First-principles data

| formula | case | functional | remark | initial-state In 1s core-level shift (CLS) from the mean In binding energy in the defect-free film [eV] | initial-state ΔBE(In 1s) vs. the same atom without the defect [eV] |
|---|---|---|---|---|---|
| amorphous InGaZnO4 | In atom (bonded to 5 O; 3.82 Å from the defect) at interstitial H (charge +1; as a hydroxyl; nearest metals In at 2.5 Å, In at 2.7 Å, In at 2.7 Å, Ga at 2.7 Å and Ga at 2.8 Å) | r²SCAN | not checked against measurements; a learned potential made the glass; without the cell's charged background, about 0.2 eV higher per unit of positive charge; with the core hole its sign may differ | -0.17 | 0.28 |